- tetragonal AlCu₂InS₄ [I4̄, No. 82], missing In atom (V(In)), at the allowed chemical potentials that minimize its formation energy: r²SCAN with HSE06 band edges (remark: further charges may be stable) defect formation energy of the -3 charge state for EF at the valence band edge 5.56 eV
- Be2GeSiP4 [I-4], O on P's site, in the growth that favours it most: r²SCAN with HSE06 band edges defect formation energy of the +1 charge state for EF at the valence band edge 2.62 eV, defect formation energy of the 0 charge state for EF at the valence band edge 3.20 eV, defect formation energy of the -1 charge state for EF at the valence band edge 4.35 eV, defect formation energy of the -2 charge state for EF at the valence band edge 6.92 eV
- orthorhombic Au₂O₇Se₂ [Pba2, No. 32], O-site N (N(O)), 4c site (0.12, 0.62, 0.36): r²SCAN+rVV10 with HSE06 band edges no. of unpaired e⁻ (charge +1) 0.00, no. of unpaired e⁻ (charge 0) 1, no. of unpaired e⁻ (charge -1) 0.00
- rhombohedral LuO₂Rb [R3̄m, No. 166], Rb-site Ba (Ba(Rb)), at the allowed chemical potentials that minimize its formation energy: r²SCAN with HSE06 band edges (remark: further charges may be stable) formation energy for EF in the middle of the band gap 0.05 eV
- orthorhombic Ru₃Sc₂Ta(110) surface [Cmmm, No. 65], terminated by a half layer of Ru over Sc, Ru and Ta: r²SCAN work function 3.67 eV
- hexagonal Ba₃Nb₂O₉Sr(101̄0) surface [P6₃/m, No. 176], terminated by 2 Ba (out of Ba₂Nb₂) over 2 O, O, O, 2 Nb (out of Ba₂Nb₂) and 2 O, from the bulk band edges: r²SCAN electron affinity χ -0.04 eV
- tetragonal Ba₃O₆Sc₂(103) surface [I4/mmm, No. 139], terminated by Ba over 2 O: r²SCAN isotropic surface stress f (tensile positive) 0.9 N/m
- monoclinic BaKO₇Si₂Y [P2₁/c, No. 14], Ba-site Na (Na(Ba)), at the allowed chemical potentials that minimize its formation energy: r²SCAN with HSE06 band edges (remark: further charges may be stable) defect formation energy of the 0 charge state for EF at the valence band edge 1.60 eV, defect formation energy of the -1 charge state for EF at the valence band edge 2.84 eV
- brannerite-type O₆V₂Zn, interstitial Zn (Znᵢ), at the allowed chemical potentials that minimize its formation energy: r²SCAN with HSE06 band edges (remark: further charges may be stable) formation energy for EF in the middle of the band gap 0.72 eV
- Ge, B–Sn defect pair (B(Ge)–Sn(Ge)): HSE06 (remark: shallow levels aren't counted) charge state stable across the entire band gap -1 e
- Sc₃.₈₇₅As₀.₁₂₅C₃ [I4̄3d, No. 220], random-alloy phase: HSE06 computed Eg^SOC 1.10 eV
- rhombohedral Mg₃N₂(101̄1) surface [R3̄c, No. 167], terminated by a half layer of Mg over N, Mg and Mg: r²SCAN specific surface energy 2.08 J/m2
- MgZnTe2 [I-42d], (102) surface, ending in Te over Mg2Zn2Te2: r²SCAN+rVV10 specific surface energy 0.45 J/m2
- tetragonal CdHgTe₂ [P4̄m2, No. 115], V(Te) migration, ion charge: -2, path: the easiest: HSE06 on a learned potential's paths barrier height for migration 1.00 eV
- sulvanite-type Cu3VTe4 [P-43m], Si on V's site, in the growth that favours it most: r²SCAN+rVV10 with HSE06 band edges formation energy for EF in the middle of the band gap 0.87 eV
- monoclinic Al₂GaN₃ [Cm, No. 8], N-on-Ga antisite (N(Ga)), 2a site (0, 0, 0), most favorable growth conditions for the defect: r²SCAN with HSE06 band edges defect formation energy of the +2 charge state for EF at the valence band edge 5.70 eV, defect formation energy of the +1 charge state for EF at the valence band edge 6.65 eV, defect formation energy of the 0 charge state for EF at the valence band edge 8.96 eV, defect formation energy of the -1 charge state for EF at the valence band edge 11.73 eV, defect formation energy of the -3 charge state for EF at the valence band edge 19.12 eV, defect formation energy of the -4 charge state for EF at the valence band edge 24.49 eV
- Sr2GaNbO6 [I4/m], Ti on Nb's site: r²SCAN with HSE06 band edges zero-phonon transition energy for electron capture by the q = 0 defect 4.06 eV, dFC (electron capture, initial charge state 0) 1.00 eV, mean energy of the phonons coupled to electron capture by a center of charge 0 54 meV, HR factor S, lower limit (e⁻ capture, charge state 0) 18.4, classical barrier for nonradiative electron capture in the 0 charge state 2.35 eV, emission peak energy for radiative electron capture in charge state 0 3.06 eV
- trigonal CsO₈S₂V(101̄0) surface [P3̄, No. 147], terminated by O over SO: r²SCAN+U energy of occupied surface states above the valence band maximum 0.16 eV, isotropic surface stress f (tensile positive) 0.8 N/m
- tetragonal Ag₈In(301) surface [I4/mmm, No. 139], terminated by Ag₈In over Ag₈In: r²SCAN isotropic surface stress f (tensile positive) 1.3 N/m
- iridarsenite (As₂Ir), (001) slab, terminated by As over As and Ir: r²SCAN specific surface energy 1.33 J/m2
- orthorhombic GeRhTa [Pnma, No. 62], dilute Ga dopant: r²SCAN (remark: it replaces Ge) dissolution enthalpy under solute-saturated conditions 0.45 eV, misfit volume ΔV 0.2 Å³ per solute atom
- cubic Fe₅Si₃(110) surface [Im3̄m, No. 229], terminated by Fe₃Si over Fe₂Si₂: r²SCAN work function 4.75 eV
- rhombohedral CHfNZr(0001) surface [R3m, No. 160], terminated by Zr over C: r²SCAN work function 4.54 eV
- rhombohedral AgCu₃O₂ [R3̄m, No. 166], O-site F (F(O)), at the allowed chemical potentials that minimize its formation energy: r²SCAN with HSE06 band edges formation energy for EF in the middle of the band gap 1.71 eV